Simulation summary

[r2SCAN+U shifted to the HSE06 gap] V4CaO8 [C2/m]: calculated onset above band gap = 0.00 eV, onset of direct absorption at 10 per μm = 1.87 eV, direct absorption at 589 nm = 12 per μm, efficiency of an ideal solar cell 0.5 μm thick by direct absorption = 27.0 %